Simulation summary

Calculations on a ferroelectric Pca2_1 ZrO2(001) film sandwiched between Ti-terminated TiN(111) electrodes under short-circuit conditions (8 cation planes thick, rock-salt TiN strained to fit the film, abrupt single-domain model, polarization counted from cubic fluorite, with 1/2 O added for each outermost cation at its top interface, polarized toward the top interface) with PBEsol with a finer k-mesh on r2SCAN+rVV10 geometries (remark: not checked against measurements; includes any change in the interface's reconstruction) yield an oxidation energy of the stoichiometric interface (relative to O2 at 0 K, uncorrected) of -5.46 eV per O added.
Calculations on a shorted capacitor of polar (Pca21) Hf0.5Zr0.5O2 (001) between O-ended RuO2(100) electrodes (8 cation planes thick, ordered alloy, rutile RuO2 strained to fit the film, abrupt single-domain model, polarization counted from cubic fluorite, with 1 O added for each outermost cation at its top interface, polarized toward the top interface) with LDA on r2SCAN+rVV10 geometries (remark: not checked against measurements; an energy is sensitive to spin; the reference film became distorted at an interface; includes any change in the interface's reconstruction) yield an oxidation energy of the stoichiometric interface (relative to O2 at 0 K, uncorrected) of -0.59 eV per O added.
Calculations on a ferroelectric Pca2_1 Hf0.5Zr0.5O2(001) film sandwiched between O-terminated IrO2(100) electrodes under short-circuit conditions (8 cation planes thick, ordered alloy, rutile IrO2 strained to fit the film, abrupt single-domain model, polarization counted from cubic fluorite, with 1/2 O added for each outermost cation at its top interface, polarized toward the top interface) with PBEsol on r2SCAN+rVV10 geometries (remark: not checked against measurements; an electrode reconstructed; the reference film became distorted at an interface; includes any change in the interface's reconstruction) yield an oxidation energy of the stoichiometric interface (relative to O2 at 0 K, uncorrected) of -0.95 eV per O added.
Calculations on an orthorhombic (Pca2_1) ZrO2(001) ferroelectric capacitor with Mo(110) electrodes at zero bias (8 cation planes thick, bcc Mo strained to fit the film, abrupt single-domain model, polarization counted from cubic fluorite, with 1 O added for each outermost cation at its top interface, polarized toward the top interface) with PBEsol with a finer k-mesh on r2SCAN+rVV10 geometries (remark: not checked against measurements; an energy is sensitive to the k-mesh; includes any change in the interface's reconstruction) yield an oxidation energy of the stoichiometric interface (relative to O2 at 0 K, uncorrected) of -4.03 eV per O added.